DFT results

Calculations on a rearranged form of fluorinated monoclinic ZrO2(-111), with F, after adsorbing 4.5 HF per nm² (1.33 nm² cell) with r2SCAN+rVV10 (remark: a rebuilt layer, which a real surface needn't reach; from a provisional projection) yield a mean F-Zr ICOHP (added F bonded to 1 Zr) of -7.00 eV and a mean F-Zr bond order ICOBI (added F bonded to 1 Zr) of 0.91.